Computed values

- Mo2SSe2Te [P3m1, trigonal], Bi_Te, 1/4 substitution: DFT (LDA) (remark: doubtful) net spin moment of the cell 0.000 μB, largest spin moment on one atom 0.000 μB
- CdInSbTe [R3m, rhombohedral], As_Sb, 1/7 substitution: DFT (r2SCAN) substitution energy -0.19 eV
- (110)-oriented Hf3Mn2Ag surface [P4/mmm, tetragonal], 4.4 Å thick film: WC magnetic moment 0.45 μB/atom
- K2Ag2TiSe4 [C222, orthorhombic]: hybrid DFT (HSE06) lattice constant a 6.187 Å, lattice constant b 13.56 Å, lattice constant c 6.153 Å
- Ta2RuSi2 [C2/m, monoclinic]: DFT-PBEsol bulk modulus 235 GPa
- ZrTiAs2 [P63mc], Mo substituting for Ti, 1 in 8: hybrid DFT (HSE06) (remark: doubtful: it includes the strain energy of another functional's geometry) substitution energy 2.26 eV
- Mg2Co3CuO8 [R3m, rhombohedral], Ir_Co, 1/6 substitution: DFT (r2SCAN) net spin moment of the cell 4 μB, largest spin moment on one atom 0.570 μB
- Cu3VS2Te2 [Cmm2, orthorhombic], neutral Cu_S, supercell of 32 atoms: DFT (r2SCAN) mean outward shift of the defect site's first shell of neighbours 0.075 Å, largest shift of a host atom 0.136 Å
- TiIr2Co3Al2 [P-4m2]: r2SCAN+rVV10 density of states within about 0.4 eV of the Fermi level 0.429 states/eV per atom, spin polarisation near the Fermi level -11.69 %, largest spin moment on one atom 2.046 μB
- Na2ZrSe3 [C2/m], Ca substituting for Na (site 1 of 3), 1 in 12: DFT (r2SCAN) (remark: doubtful) substitution energy -1.08 eV
- TaCo4Cu [F-43m, cubic], Fe_Cu, 1/4 substitution: DFT-PBEsol substitution energy -0.10 eV
- (110)-oriented TaRuAu surface [I4mm, tetragonal], 7.0 Å thick film: PBEsol+DMFT largest lasting moment of a d shell in the paramagnet 0.139 μB, largest instantaneous moment of a d shell 1.518 μB, mass enhancement of the quasiparticles 1.099
- (110)-oriented Zr4CN surface [I41md, tetragonal], 8.1 Å thick film: hybrid DFT (HSE06) work function 3.03 eV
- SrCa3Se4 [Pm-3m]: DFT-PBEsol highest zone-centre vibration of the computed cell 187.9 cm⁻¹, energy of mixing from SrSe and CaSe in the Fm-3m structure 20.62 meV/atom
- ScAgF4 [P21/c]: DFT-PBEsol lattice constant a 5.987 Å, lattice constant b 5.169 Å, lattice constant c 5.731 Å, density 4.385 g/cm³, mean distance to the nearest neighbour 2.046 Å, β of the conventional cell 102.3 °
- SrMgZnGa2 [I-4m2], Ge substituting for Ga, 1 in 10: hybrid DFT (HSE06) density of states within about 0.4 eV of the Fermi level 0.327 states/eV per atom